DFT results

Ca<sub>2</sub>O(SO<sub>4</sub>) (space group C2/m) by r2SCAN meta-GGA → occupation n_3p per S atom 1.2, centre of gravity of the occupied S 3p states with respect to the top of the valence band -7.80 eV, occupation n_2p per O atom 5.1, centre of gravity of the occupied O 2p states with respect to the top of the valence band -3.72 eV
Bi2Si2O7 (space group C2/m) by r2SCAN meta-GGA → occupation n_6s per Bi atom 1.8, centre of gravity of the occupied Bi 6s states with respect to the top of the valence band -8.45 eV, occupation n_6p per Bi atom 1.2, centre of gravity of the occupied Bi 6p states with respect to the top of the valence band -4.67 eV, occupation n_3p per Si atom 0.9, centre of gravity of the occupied Si 3p states with respect to the top of the valence band -5.03 eV
LaRu<sub>2</sub>SiAs (space group I4mm) by r2SCAN meta-GGA → occupation n_5d per La atom 2.1, normalized first moment of the occupied La 5d projected density of states about E<sub>F</sub> -2.89 eV, occupation n_4f per La atom 0.2, normalized first moment of the occupied La 4f projected density of states about E<sub>F</sub> -2.06 eV, occupation n_4d per Ru atom 7.4, normalized first moment of the occupied Ru 4d projected density of states about E<sub>F</sub> -2.61 eV
Sn2GeF8 (space group C2/m) by r2SCAN+rVV10 → occupation n_4p per Ge atom 0.7, centre of gravity of the occupied Ge 4p states with respect to the top of the valence band -6.16 eV, occupation n_2p per F atom 5.6, centre of gravity of the occupied F 2p states with respect to the top of the valence band -4.07 eV
ZnCeFrTe3 (space group Cmcm) by r2SCAN+rVV10 → occupation n_5d per Ce atom 1.9, occupation n_4f per Ce atom 1.3, centre of gravity of the occupied Ce 4f states with respect to the top of the valence band -0.18 eV, occupation n_3d per Zn atom 10, centre of gravity of the occupied Zn 3d states with respect to the top of the valence band -7.44 eV, occupation n_5s per Te atom 1.8
Ba5P3H (space group P63/mcm) by r2SCAN+rVV10 → occupation n_5p per Ba atom 6.0, centre of gravity of the occupied Ba 5p states with respect to the top of the valence band -13.50 eV, occupation n_3p per P atom 4.9, centre of gravity of the occupied P 3p states with respect to the top of the valence band -1.27 eV, occupation n_1s per H atom 1.6, centre of gravity of the occupied H 1s states with respect to the top of the valence band -3.28 eV
MnGeOSe (space group P4/nmm) by r2SCAN+rVV10 → occupation n_2p per O atom 5.0, centre of gravity of the occupied O 2p states with respect to the top of the valence band -4.83 eV, occupation n_4p per Se atom 4.8, centre of gravity of the occupied Se 4p states with respect to the top of the valence band -3.03 eV
gold monosulfide (space group C2/m) by r2SCAN+rVV10 → occupation n_5d per Au atom 9.3, centre of gravity of the occupied Au 5d states with respect to the top of the valence band -4.07 eV, occupation n_3p per S atom 4.5, centre of gravity of the occupied S 3p states with respect to the top of the valence band -3.69 eV
Sc-Rh-Sn compound Sc<sub>2</sub>RhSn (space group P4/mmm) by r2SCAN meta-GGA → occupation n_3d per Sc atom 1.8, normalized first moment of the occupied Sc 3d projected density of states about E<sub>F</sub> -2.40 eV, occupation n_4d per Rh atom 8.4, normalized first moment of the occupied Rh 4d projected density of states about E<sub>F</sub> -3.01 eV, occupation n_5s per Sn atom 1.4, normalized first moment of the occupied Sn 5s projected density of states about E<sub>F</sub> -7.81 eV
Y-Ru-Pt compound Y<sub>4</sub>Ru<sub>3</sub>Pt (space group Pmmm) by r2SCAN meta-GGA → occupation n_4d per Y atom 2.0, normalized first moment of the occupied Y 4d projected density of states about E<sub>F</sub> -2.01 eV, occupation n_4d per Ru atom 7.5, normalized first moment of the occupied Ru 4d projected density of states about E<sub>F</sub> -1.46 eV, occupation n_5d per Pt atom 9.0, normalized first moment of the occupied Pt 5d projected density of states about E<sub>F</sub> -3.44 eV
Ba-Rh-Ga compound Ba<sub>2</sub>RhGa<sub>7</sub> (space group P-4m2) by r2SCAN meta-GGA → occupation n_5p per Ba atom 5.9, normalized first moment of the occupied Ba 5p projected density of states about E<sub>F</sub> -13.53 eV, occupation n_4d per Rh atom 8.6, normalized first moment of the occupied Rh 4d projected density of states about E<sub>F</sub> -1.98 eV, occupation n_4s per Ga atom 1.1, normalized first moment of the occupied Ga 4s projected density of states about E<sub>F</sub> -6.45 eV
Sr-Mg-Al compound Sr<sub>3</sub>Mg<sub>2</sub>Al<sub>4</sub> (space group C2/m) by r2SCAN meta-GGA → occupation n_3p per Al atom 3.0, normalized first moment of the occupied Al 3p projected density of states about E<sub>F</sub> -1.53 eV
langasite-type SNGS by r2SCAN meta-GGA → occupation n_3p per Si atom 0.9, centre of gravity of the occupied Si 3p states with respect to the top of the valence band -3.48 eV, occupation n_2p per O atom 5.1, centre of gravity of the occupied O 2p states with respect to the top of the valence band -1.87 eV
La<sub>2</sub>AsS (space group R-3m) by r2SCAN+rVV10 → occupation n_5d per La atom 2.0, occupation n_4f per La atom 0.2, normalized first moment of the occupied La 4f projected density of states about E<sub>F</sub> -2.38 eV, occupation n_4s per As atom 1.4, normalized first moment of the occupied As 4s projected density of states about E<sub>F</sub> -10.50 eV, occupation n_4p per As atom 3.7
Sc-Rh-Zn-In compound Sc<sub>2</sub>Rh<sub>4</sub>ZnIn (space group P4/mmm) by r2SCAN meta-GGA → occupation n_3d per Sc atom 1.8, normalized first moment of the occupied Sc 3d projected density of states about E<sub>F</sub> -2.42 eV, occupation n_4d per Rh atom 8.5, normalized first moment of the occupied Rh 4d projected density of states about E<sub>F</sub> -2.22 eV, occupation n_3d per Zn atom 10, normalized first moment of the occupied Zn 3d projected density of states about E<sub>F</sub> -6.66 eV
BaNiCo2F8 (space group P-1) by r2SCAN+U → occupation n_2p per F atom 5.8, centre of gravity of the occupied F 2p states with respect to the top of the valence band -3.59 eV